Calculated properties

crystal  system  functional  remark  ⟨ICOHP⟩ of intact Mo–S back bonds, before modification, surface Mo sites taking up 1 added H [eV]  final-state average ICOHP of the unbroken back bonds to S of surface Mo atoms having 1 added H neighbors [eV]
monolayer MoS2, after adsorbing 2.9 H per nm²  1.40 nm² cell  r²SCAN+rVV10  from a provisional projection  -3.46  -3.33